Computed values

crystal; space group; method; remark; maximum local moment m_max [μB]; net magnetization [T]; magnitude of the spin polarisation of the Fermi-level density of states [%]; energy gain of the FM state over the most stable alternative spin configuration [meV per magnetic atom]
Zr2CoGeTe2; #115; r2SCAN; -; 1.55; 0.00; 0.00; -41
Ta4Cu3O12; #155; r2SCAN; the magnetic order is undecided; 0.29; 0.05; 100; 0.0